The (001) surface of Ta3N5 (Cmcm) (15.4 Å film) was studied in PET-OMat-S (machine-learned potential), where its surface energy σ equals 1.64 J m-2.

Within DFT-LDA, a neutral P-on-Cr antisite in CrPS4 (C2/m) (36-atom cell) is found to have a M_tot per cell of 15 μB and a largest local spin magnetic moment μ_spin of 3.151 μB.

Within HSE, zincblende BeSe (F-43m, #216) is found to have a calculated band gap E_g of 3.54 eV. When it is measured, the band gap is 4.3 eV (adamantine, 300 K).

The (11-20) face of trigonal ordered Sn0.25Si0.25Ge0.5 (P3m1, #156) (4.2 Å layer with hydrogen surface passivation) was studied in GGA-PBE, where its calculated min. direct gap equals 2.737 eV.

Hf2Sn2SeS7 (P1) was studied in GGA-PBE, where its volume per atom equals 21.4 Å³/atom.

ferroelectric LiNbO3 (R3c, #161) was studied in rSCAN (remark: doubtful: it includes the strain energy of another functional's geometry), where its formation energy from the elements equals -2.87 eV atom⁻¹. Measurements on it find a formation enthalpy of -1365.2 kJ/mol (hexagonal, 298 K).

Within GGA-PBEsol, the (110) face of tetragonal CoCu2 intermetallic (I4/mmm, #139) (thickness t = 3.5 Å) is found to have a mean density of states in a window of roughly ±0.2 eV centred on E_F of 0.725 states/eV per atom, a spin polarization P close to the Fermi level of -52.07 % and a largest local spin magnetic moment μ_spin of 1.770 μB.

The (100) face of monoclinic In2Al2S5O (C2, #5) (thickness t = 18.1 Å) was studied in GGA-PBE, where its calculated min. direct gap equals 0.921 eV.